HfI2 + I⁺ + 2e⁻ channel in the electron ionization of gas-phase HfI3 by B2GP-PLYP-D3(BJ)//ωB97X-D3(BJ) (remark: not checked against measurements; includes a large, rough spin-orbit shift) → thermochemical reaction threshold ΔE(0 K) 14.08 eV
AlN(10-10) surface with every top-layer Al capped by one OH and every top-layer N capped by one H, reaction O-H* + MoO2Cl2 → O-MoO2Cl* + HCl (first ligand exchange), 0.93 nm² supercell by ωB97M-V//r2SCAN+rVV10 (remark: r2SCAN+rVV10 missed its lab check on barriers) → activation energy from the adsorbed state 1.19 eV, saddle-point energy relative to the separated reactants -0.53 eV, reverse activation energy from the adsorbed products 0.25 eV, energetic span of the reaction path, desorption included (largest rise from any state to a later one) 1.22 eV
α-cristobalite SiO2(101) surface with a single-silanol density of 4.9 nm⁻², reaction O-H* + Hf(MeCp)2Me(OMe) → O-Hf(MeCp)Me(OMe)* + MeCpH (first ligand exchange), 1.63 nm² supercell by HSE06-D3(BJ)//r2SCAN+rVV10 (remark: r2SCAN+rVV10 missed its lab check on barriers) → activation energy from the adsorbed state 1.25 eV, saddle-point energy relative to the separated reactants -0.04 eV, reverse activation energy from the adsorbed products 0.84 eV, energetic span of the reaction path, desorption included (largest rise from any state to a later one) 1.25 eV
H/Si(100)-(2×1) at one H per dimer atom, reaction Si-H* + HfCl4 → Si-Cl* + HfHCl3, 1.18 nm² supercell, gas pressure 10 Pa by transition-state theory on r2SCAN+rVV10 (remark: this method missed its lab check on sticking probabilities) → log10 of the site-normalised net rate (s⁻¹) at 150 °C, parallel reactions not considered -9.7, log10 of the site-normalised net rate (s⁻¹) at 250 °C, parallel reactions not considered -7.8, log10 of the site-normalised net rate (s⁻¹) at 350 °C, parallel reactions not considered -6.6, log10 of the site-normalised net rate (s⁻¹) at 450 °C, parallel reactions not considered -5.7
fcc Co, Sc(Co) center by DFT (PBEsol) → local magnetic moment on the solute atom -0.2 Bohr magnetons, defect-induced change in total magnetic moment -4.2 Bohr magnetons
gas-phase electron-impact dissociative ionization SnH2(CF3) + e⁻ → CF3⁺ + SnH2 + 2e⁻ by r2SCAN-D4//ωB97X-D3(BJ) (remark: not checked against measurements) → thermochemical reaction threshold ΔE(0 K) 10.77 eV
isolated Sc⁰–Rb⁰ atom pair, lowest state found, V(r)/(Z_1Z_2e²/4πε_0r) by scalar-relativistic r2SCAN (remark: not checked against measurements) → screening function φ(0.25 Å) 0.187, screening function φ(0.3 Å) 0.147, screening function φ(0.35 Å) 0.119, screening function φ(0.4 Å) 0.0950, screening function φ(0.45 Å) 0.0754, screening function φ(0.5 Å) 0.0610
a-InGaZnO4 model prepared by cooling at 3 K/ps, O atom (bonded to 2 In and 2 Ga; 2.87 Å from the defect) at an O vacancy (charge 0; the missing O was bonded to 3 In and 1 Zn; nearest metals Zn at 1.7 Å, In at 1.8 Å, In at 2.6 Å, In at 3.1 Å and In at 3.3 Å) by r2SCAN meta-GGA (remark: not checked against measurements; a learned potential made the glass; with the core hole its sign may differ) → initial-state O 1s binding energy relative to the average for oxygen in the defect-free film -0.33 eV, O 1s BE shift (initial state only, same atom, defective minus pristine) -0.14 eV
a-InGaZnO (In:Ga:Zn = 5:1:3), H atom (neighbours In at 1.86 Å (which has 4 O), In at 2.08 Å (5 O); nearest O at 2.81 and 2.92 Å) at an O vacancy holding two H (charge 0; as two H on metals; the missing O was bonded to 3 In and 1 Zn; nearest metals In at 1.9 Å, In at 2.5 Å, In at 2.5 Å, Zn at 2.6 Å and In at 3.6 Å) by HSE06 on r2SCAN geometries (remark: such values missed their lab check, which had only other elements; a learned potential made the glass) → ²H quadrupole coupling constant C_Q 0.059 MHz, η (EFG) 0.10
amorphous Al2O3 with 7.2 F/nm², reaction Al* + F* + SiH4(g) → AlH* + SiH3F(g) at a top Al atom (originally bonded to 2 O and 2 F), 1.11 nm² supercell by r2SCAN+rVV10 (remark: not checked against measurements; one patch of a glass that a learned potential made; the surface is metastable, as it has a lower form) → ΔE_uptake of the ligand 0.66 eV
surface reaction RuO4_ads → RuO3_ads + O_ads on Ru(0001) with 9.8 × 10¹⁴ cm⁻² of preadsorbed O, supercell area of 1.02 nm² by harmonic transition-state theory on rev-vdW-DF2 (remark: this method missed its lab check on clean surfaces' barriers; the saddle has no imaginary mode on a rigid slab; the layer rearranges into a higher form than its reference, and a lower one may exist) → base-10 logarithm of the forward reaction rate constant in s⁻¹ at 200 °C 11.1, base-10 logarithm of the forward reaction rate constant in s⁻¹ at 300 °C 11.3, base-10 logarithm of the forward reaction rate constant in s⁻¹ at 400 °C 11.5, log10 of the backward rate constant in site⁻¹ s⁻¹ at 300 °C and unit coverages 2.9, log10(reaction probability per collision from the gas) at 300 °C, site blocking by the layer ignored 0.0
Ga-doped wurtzite Al0.67Sc0.33N with Ga on 8.33% of cation sites, fully relaxed Al28Sc16Ga4N48 supercell, one special quasi-random structure by DFT (PBEsol) (remark: the same calculation in r2SCAN+rVV10 missed its lab check) → electromechanical coupling factor kt² 22.1 %
dissociative electron attachment to gas-phase MnO(OH) yielding Mn(OH)⁻ + O by CCSD(T)//ωB97X-D3(BJ) (remark: not checked against measurements) → thermochemical reaction threshold ΔE(0 K) 3.09 eV
gas-phase ligand exchange Ir(MeCp)(chd) + AlH3 → IrH(chd) + AlH2(MeCp), chd: 1,3-cyclohexadiene by ωB97X-D3(BJ) → entropy of reaction at 298 K and 1 bar 53.9 J/(mol K), zero-point energy difference (products minus reactants) 1.4 kJ/mol
pristine Cu(111), N atom (bonded to H, C and N) of intact adsorbed 1,2,4-triazole, 1.14 nm⁻² coverage by RPBE ΔSCF on r2SCAN+rVV10 geometries (remark: not checked against measurements) → core-level N 1s binding-energy shift (relative to N bonded to H, C and N in gaseous triazole, after adding the adsorbate-free surface's work function) -1.61 eV
PdBe5 (space group F-43m, #216), cell and coordinates from the r²SCAN meta-GGA by LAK → resistivity–mean free path product, constant-λ approximation 22.8 ×10⁻¹⁶ Ω m²
a vacancy of S in free-standing monolayer 2H-WS2 by r2SCAN+rVV10 (remark: not checked against measurements) → q = 0 formation energy w.r.t. α-S 3.10 eV, ΔEf, neutral charge state, W-rich conditions 1.82 eV, ΔEf, neutral charge state, S-rich conditions 3.10 eV
loss of one H atom from adsorbed AlH(CH3)2I to the surface, forming Al(CH3)2I* and H*, on Al-terminated Al3Ti(110) by harmonic transition-state theory on optB88-vdW//rev-vdW-DF2 (remark: the same calculation in rev-vdW-DF2 missed its lab check on barriers; an adsorbate has partly split) → log10 of the backward rate constant in site⁻¹ s⁻¹ at 300 °C and unit coverages 12.2
Si0.5Ge0.5(100)-(2×1), with one H on each dimer atom, SiH2Cl2 adsorbed, 1.22 nm² cell by HSE06-D3(BJ)//r2SCAN+rVV10 (remark: not checked against measurements; one random arrangement of the alloy) → adsorption energy for molecular (undissociated) adsorption, negative if favourable -0.45 eV
a-InGaZnO (In:Ga:Zn = 1:3:2), Zn atom (bonded to 4 O; 3.77 Å from the defect) at an O vacancy holding one H (charge -1; as H on metal; the missing O was bonded to 2 In and 1 Ga; nearest metals Ga at 1.8 Å, In at 1.8 Å, In at 2.0 Å, Ga at 3.2 Å and Ga at 3.2 Å) by r2SCAN meta-GGA (remark: not checked against measurements; a learned potential made the glass; it may ionize in a larger cell; metals trap two of the electrons, and in HSE06 such forms are almost never as stable as charge +1; without the cell's charged background, about 0.2 eV higher per unit of positive charge; with the core hole its sign may differ) → initial-state Zn 1s binding energy relative to the average for zinc in the defect-free film -0.32 eV, Zn 1s BE shift (initial state only, same atom, defective minus pristine) -0.10 eV
antipolar orthorhombic (Pbca) ZrO2 with Sc on 3.12% of the cation sites and F on 1.56% of the anion sites, stress-free, one quasi-random Zr31ScO63F cell by DFT (PBEsol) (remark: not checked against measurements) → shortest lattice parameter of the pseudocubic cell 5.021 Å, pseudocubic lattice parameter bpc, with apc ≤ bpc ≤ cpc 5.074 Å, longest pseudocubic axis 5.246 Å
Mo2As3 (space group C2/m, #12), relaxed using the r2SCAN functional, b the shortest axis and a the longest by r2SCAN + Boltzmann transport with a constant mean free path (remark: this method missed its lab check; a component's sign depends on the scattering that is assumed; the bands' parts of the mean Hall coefficient nearly cancel, so unequal scattering could change even its sign; so anisotropic that a polycrystal's value can lie far from the mean) → direction-averaged ordinary low-field Hall coefficient RH at 295 K (negative for electrons) 4.07 ×10⁻¹⁰ m³/C
Co native oxide surface model: wurtzite CoO(0001), 5.7 OH/nm², all bridging, reaction [C5H7O2]* + MoCl5 → Cl* + [C5H7O2]MoCl4* at a full inhibitor layer of acetylacetone (enol) (bound by Hacac + OH* → C5H7O2* + H2O; 2.8 per nm²), 1.40 nm² supercell, gas pressure 10 Pa by transition-state theory on optB88-vdW//r2SCAN+rVV10 (remark: not checked against measurements; from a constrained structure, not a true saddle; its electronic state is in doubt; the product can fall back, so it assumes a further step that takes 1 s; this method nearly closes the oxide's gap; with estimated vibrations) → log10 of the site-normalised net rate (s⁻¹) at 250 °C, parallel reactions not considered -13.1, log10 of the site-normalised net rate (s⁻¹) at 400 °C, parallel reactions not considered -10.1, log10 of the site-normalised net rate (s⁻¹) at 550 °C, parallel reactions not considered -8.2
reaction Rh(CH3CH(CH2)CH3)F5* → Rh(CH3C(CH2)CH3)F5* + H* on Al/Rh-terminated RhAl(110) by harmonic transition-state theory on optB88-vdW//rev-vdW-DF2 (remark: the same calculation in rev-vdW-DF2 missed its lab check on barriers; only an estimate, as no saddle converged; a reactant or product has no intact minimum) → log10 of the backward rate constant in site⁻¹ s⁻¹ at 300 °C and unit coverages 3.4
clean (110)-oriented RuAl surface, Cl atom (in Cl4Mo; bonded to Mo, and to Ru of the surface; one of 2 alike) of reacted MoCl5 (split into Cl4Mo (on Al and Ru) and Cl (on Al and Ru)), 1.00 nm⁻² coverage by r2SCAN on r2SCAN+rVV10 geometries (remark: other products may be lower) → Bader charge on Cl in the ground state -0.56 e, Bader charge on Cl in the core-hole state, including the charge of the hole -0.03 e, change in adsorbate Bader electron population from the ground state to the core-hole state (overestimates electron transfer) 0.65, spread of the Cl 2p3/2 initial-state shifts across like atoms (highest minus lowest) 0.12 eV
CuBe (space group Pm-3m, #221), slip on (110) with slip vector [001] by r2SCAN meta-GGA (remark: not checked against measurements) → unstable stacking-fault energy, relaxed only along the normal 1232 mJ/m², u_max/u_slip on the γ-line, with relaxation only perpendicular to the slip plane 0.5, peak restoring shear stress from the GSFE curve, normal-only relaxation 17.40 GPa
fourth intermediate in the aqueous cleavage of the Si-N bond of Si(NH2)(OH)2-NH2 (a cluster model of silicon nitride) by HF with H3O⁺, 3 further explicit waters, etchant at 1 mol/L, its parts already together, associative path; at this point: adduct by ωB97M-V/SMD//B3LYP-D4 → Si-N Wiberg bond order (bond to the leaving group) 0.46, IAO partial charge of the central Si 1.90 e, charge of the departing N atom in the intrinsic atomic orbital basis -0.76 e, Wiberg bond index of the newly formed Si–F bond 0.58
c-BN, Al(i) center, q = +3, without phonon-carrier scattering by HSE06 (partly with r2SCAN force constants) + T-matrix and Boltzmann transport (remark: the same calculation in r2SCAN missed its lab check on dopants that give free carriers; the defect's scattering is probably a little low) → concentration of defects at which the phonon thermal conductivity at 300 K falls by 10% 2.4e+18 cm⁻³, concentration of defects at which the phonon thermal conductivity at 300 K falls by 50% 3.6e+19 cm⁻³
gas-phase ion-pair formation e⁻ + Hhfac → hfac⁺ (rearranged) + H⁻ + e⁻, parent molecule: hexafluoroacetylacetone (enol), hfac: the neutral radical of the hexafluoroacetylacetonato ligand by r2SCAN-D4//ωB97X-D3(BJ) (remark: not checked against measurements) → thermochemical reaction threshold ΔE(0 K) 13.50 eV
CoCl2 + SiH3 → CoCl + SiH3Cl (abstraction, gas phase) by PBE0-D3(BJ)//ωB97X-D3(BJ) (remark: the same calculation in ωB97M-V missed its lab check on activation energies; the saddle lies below the separated products; part of the path wasn't followed, so the barrier may be higher) → transition-state enthalpy at 298 K (relative to the separated reactants, triplet path) -130.3 kJ/mol
surface-bound Rh(c-CH2CH2CHCHCH2CHCHCH) on Rh (211) by RPBE//rev-vdW-DF2 (remark: the same calculation in rev-vdW-DF2 missed its lab check) → ΔEf (vs. Rh(s), CH4(g), H2(g)) 8.83 eV
gas-phase dissociative electron attachment e⁻ + InEtCl → InEt⁻ + Cl by ωB97M-V//ωB97X-D3(BJ) (remark: not checked against measurements) → thermochemical reaction threshold ΔE(0 K) 2.74 eV